DFT results

When LaIrSiN in P4/nmm, #129 is calculated with r2SCAN, the principal component of the electric field gradient at the lanthanum site is -16.0 ×10²¹ V/m², the η of the EFG at La is 0.00, the magnitude of the La quadrupole coupling constant is 79.9 MHz, the highest zero-field quadrupole resonance frequency of the La nuclei is 17.1 MHz, the principal component of the electric field gradient at the silicon site is -1.75 ×10²¹ V/m² and the η of the EFG at Si is 0.00.
We ran r2SCAN+U on U₃O₇F in Amm2, #38 and found that its principal component of the electric field gradient at the fluorine site is 6.18 ×10²¹ V/m² and its η of the EFG at F is 0.05.
We ran r2SCAN on La₂Rh₃GaSi₄ in P4̄m2, #115 and found that its principal component of the electric field gradient at the lanthanum site is 6.26 ×10²¹ V/m², its η of the EFG at La is 0.77, its magnitude of the La quadrupole coupling constant is 31.2 MHz, its highest zero-field quadrupole resonance frequency of the La nuclei is 6.27 MHz, its principal component of the electric field gradient at the gallium site is -5.33 ×10²¹ V/m² and its η of the EFG at Ga is 0.00.
We ran r2SCAN on Rb5Cd2Tl11 in Amm2 and found that its principal component of the electric field gradient at the cadmium site is -7.27 ×10²¹ V/m² and its η of the EFG at Cd is 0.15.
We ran r2SCAN on Ca6In2NF in Fm-3m and found that its principal component of the electric field gradient at the calcium site is -2.32 ×10²¹ V/m², its η of the EFG at Ca is 0.00, its magnitude of the Ca quadrupole coupling constant is 2.29 MHz, its highest zero-field quadrupole resonance frequency of the Ca nuclei is 0.491 MHz, its principal component of the electric field gradient at the indium site is 0.00 ×10²¹ V/m² and its principal component of the electric field gradient at the nitrogen site is 0.00 ×10²¹ V/m².
We ran r2SCAN+rVV10 on ordered NbSe₁.₅S₀.₅ in P6̄m2, #187 and found that its principal component of the electric field gradient at the sulfur site is -4.16 ×10²¹ V/m², its η of the EFG at S is 0.00, its magnitude of the S quadrupole coupling constant is 6.98 MHz and its highest zero-field quadrupole resonance frequency of the S nuclei is 3.49 MHz.
When Hf₄C₂BiS in P6̄m2, #187 is calculated with r2SCAN, the principal component of the electric field gradient at the carbon site is 0.27 ×10²¹ V/m², the η of the EFG at C is 0.00, the principal component of the electric field gradient at the bismuth site is -41.7 ×10²¹ V/m², the η of the EFG at Bi is 0.00, the magnitude of the Bi quadrupole coupling constant is 426 MHz and the highest zero-field quadrupole resonance frequency of the Bi nuclei is 71.0 MHz.
We ran r2SCAN+rVV10 on CaMg₂BiP in P3m1, #156 and found that its principal component of the electric field gradient at the calcium site is 0.03 ×10²¹ V/m², its η of the EFG at Ca is 0.00, its magnitude of the Ca quadrupole coupling constant is 0.030 MHz, its highest zero-field quadrupole resonance frequency of the Ca nuclei is 0.006 MHz, its principal component of the electric field gradient at the bismuth site is 22.6 ×10²¹ V/m² and its η of the EFG at Bi is 0.00.
When Ba3Bi4O12 in Im-3m is calculated with r2SCAN, the principal component of the electric field gradient at the barium site is 6.72 ×10²¹ V/m², the η of the EFG at Ba is 0.01, the magnitude of the Ba quadrupole coupling constant is 38.3 MHz, the highest zero-field quadrupole resonance frequency of the Ba nuclei is 19.2 MHz, the principal component of the electric field gradient at the bismuth site is 10.2 ×10²¹ V/m² and the η of the EFG at Bi is 0.00.
We ran r2SCAN on Ag2SnSb in C2/m and found that its principal component of the electric field gradient at the tin site is -8.73 ×10²¹ V/m², its η of the EFG at Sn is 0.49, its principal component of the electric field gradient at the antimony site is -17.4 ×10²¹ V/m², its η of the EFG at Sb is 0.51, its magnitude of the Sb quadrupole coupling constant is 228 MHz and its highest zero-field quadrupole resonance frequency of the Sb nuclei is 65.3 MHz.
When ScZrMnCo3 in R3m is calculated with r2SCAN, the principal component of the electric field gradient at the scandium site is 0.67 ×10²¹ V/m², the η of the EFG at Sc is 0.00, the magnitude of the Sc quadrupole coupling constant is 3.56 MHz, the highest zero-field quadrupole resonance frequency of the Sc nuclei is 0.763 MHz, the principal component of the electric field gradient at the zirconium site is 2.33 ×10²¹ V/m² and the η of the EFG at Zr is 0.00.
We ran r2SCAN+U on Ag2CrO2 in P-3m1 and found that its principal component of the electric field gradient at the silver site is -11.6 ×10²¹ V/m², its η of the EFG at Ag is 0.00, its principal component of the electric field gradient at the chromium site is 2.64 ×10²¹ V/m², its η of the EFG at Cr is 0.00, its magnitude of the Cr quadrupole coupling constant is 9.56 MHz and its highest zero-field quadrupole resonance frequency of the Cr nuclei is 4.78 MHz.
We ran r2SCAN on AgAuP₃ in C2/m, #12 and found that its principal component of the electric field gradient at the silver site is -21.0 ×10²¹ V/m² and its η of the EFG at Ag is 0.09.
We ran r2SCAN on LiAcNp2N4 in Cmcm and found that its principal component of the electric field gradient at the lithium site is 0.04 ×10²¹ V/m², its η of the EFG at Li is 0.42, its magnitude of the Li quadrupole coupling constant is 0.040 MHz, its highest zero-field quadrupole resonance frequency of the Li nuclei is 0.021 MHz, its principal component of the electric field gradient at the actinium site is -10.4 ×10²¹ V/m² and its η of the EFG at Ac is 0.26.
When KGdCu₂F₈ in I422, #97 is calculated with r2SCAN+U, the principal component of the electric field gradient at the fluorine site is 8.99 ×10²¹ V/m² and the η of the EFG at F is 0.28.
We ran r2SCAN on Ba₂ZnB₂S₆ in C2/m, #12 and found that its principal component of the electric field gradient at the barium site is -4.07 ×10²¹ V/m², its η of the EFG at Ba is 0.66, its magnitude of the Ba quadrupole coupling constant is 23.2 MHz, its highest zero-field quadrupole resonance frequency of the Ba nuclei is 12.4 MHz, its principal component of the electric field gradient at the zinc site is 11.1 ×10²¹ V/m² and its η of the EFG at Zn is 0.10.
We ran r2SCAN+rVV10 on C14H9CuN6S in P-1 and found that its principal component of the electric field gradient at the copper site is -7.52 ×10²¹ V/m², its η of the EFG at Cu is 0.57, its magnitude of the Cu quadrupole coupling constant is 40.0 MHz, its highest zero-field quadrupole resonance frequency of the Cu nuclei is 21.1 MHz, its principal component of the electric field gradient at the sulfur site is 20.9 ×10²¹ V/m² and its η of the EFG at S is 0.23.
We ran r2SCAN+U on SrPb₂NpO₆ in R3, #146 and found that its principal component of the electric field gradient at the strontium site is 3.48 ×10²¹ V/m², its η of the EFG at Sr is 0.00, its magnitude of the Sr quadrupole coupling constant is 25.7 MHz and its highest zero-field quadrupole resonance frequency of the Sr nuclei is 4.28 MHz.
We ran r2SCAN on CaPt3Ge in P4mm and found that its principal component of the electric field gradient at the calcium site is 1.89 ×10²¹ V/m², its η of the EFG at Ca is 0.00, its magnitude of the Ca quadrupole coupling constant is 1.86 MHz, its highest zero-field quadrupole resonance frequency of the Ca nuclei is 0.399 MHz, its principal component of the electric field gradient at the germanium site is -8.26 ×10²¹ V/m² and its η of the EFG at Ge is 0.00.
When Y₁₂Co₆Ge in Im3̄, #204 is calculated with r2SCAN, the principal component of the electric field gradient at the yttrium site is -5.10 ×10²¹ V/m², the η of the EFG at Y is 0.16, the principal component of the electric field gradient at the cobalt site is 6.21 ×10²¹ V/m², the η of the EFG at Co is 0.80, the magnitude of the Co quadrupole coupling constant is 63.0 MHz and the highest zero-field quadrupole resonance frequency of the Co nuclei is 12.6 MHz.
We ran r2SCAN on Y3Ga4Al4 in Immm and found that its principal component of the electric field gradient at the aluminum site is -0.98 ×10²¹ V/m², its η of the EFG at Al is 0.28, its magnitude of the Al quadrupole coupling constant is 3.47 MHz and its highest zero-field quadrupole resonance frequency of the Al nuclei is 1.02 MHz.
We ran r2SCAN on YFe₂BC in Cmcm, #63 and found that its principal component of the electric field gradient at the yttrium site is 6.40 ×10²¹ V/m², its η of the EFG at Y is 0.02, its principal component of the electric field gradient at the iron site is 2.97 ×10²¹ V/m², its η of the EFG at Fe is 0.48, its principal component of the electric field gradient at the boron site is 0.81 ×10²¹ V/m² and its η of the EFG at B is 0.15.
We ran r2SCAN on Y₂MgCu₂ in P4/mbm, #127 and found that its principal component of the electric field gradient at the copper site is 4.16 ×10²¹ V/m², its η of the EFG at Cu is 0.45, its magnitude of the Cu quadrupole coupling constant is 22.1 MHz and its highest zero-field quadrupole resonance frequency of the Cu nuclei is 11.4 MHz.
When HoCoB5O10 in P21/c is calculated with r2SCAN+U, the principal component of the electric field gradient at the cobalt site is 7.18 ×10²¹ V/m², the η of the EFG at Co is 0.65, the magnitude of the Co quadrupole coupling constant is 72.9 MHz and the highest zero-field quadrupole resonance frequency of the Co nuclei is 14.9 MHz.